Simulation summary

clean TiN(100) surface, S atom (bonded to H and C, and to Ti of the surface) of intact adsorbed HexSH, adsorbed at a surface density of 0.86 × 10¹⁴ per cm² / r2SCAN+rVV10 / S-H bond distance 1.35 Å / S-C bond distance 1.83 Å / adsorbate–substrate bond distance d(S–Ti) 2.69 Å / vertical distance above the highest heavy atom of the adsorbate-free surface 2.6 Å
a-InGaZnO4 with OH coverage of 6.9 nm⁻², S atom (bonded to H and C, and to Ga of the surface; donating an H bond to O) of intact adsorbed EtSH, adsorbed at a surface density of 0.86 × 10¹⁴ per cm² / r2SCAN+rVV10 (remark: one small patch, and a learned potential made the glass; the surface is metastable, as it has a lower form) / S-H bond distance 1.36 Å / S-C bond distance 1.83 Å / adsorbate–substrate bond distance d(S–Ga) 2.65 Å / hydrogen-bond distance from the donated H to the O acceptor 1.99 Å / vertical distance above the highest heavy atom of the adsorbate-free surface 0.1 Å
amorphous SiO2 with 4.1 OH per nm², S atom (in a molecule with no bond to the surface; bonded to H and C; accepting 2 H bonds from O) of intact adsorbed HexSH, coverage 0.69 per nm² / r2SCAN+rVV10 (remark: one small patch, and a learned potential made the glass; the surface is metastable, as it has a lower form) / S-H bond distance 1.34 Å / S-C bond distance 1.83 Å / minimum H-to-acceptor distance in H-bonds accepted from oxygen donors 2.22 Å / vertical distance above the highest heavy atom of the adsorbate-free surface -0.3 Å
zinc-blende ZnS(110), with one H2S for each top Zn, a third of them split into SH and H, surface S atom (bonded to H and Zn; accepting 2 H bonds from S, donating an H bond to S; level with the surface's top heavy atom; one of 2 alike) / r2SCAN+rVV10 (remark: the surface is metastable, as it has a lower form) / S-H bond distance 1.35 Å / S-Zn bond distance 2.28 Å / hydrogen-bond distance from the donated H to the S acceptor 2.55 Å / minimum H-to-acceptor distance in H-bonds accepted from sulfur donors 2.39 Å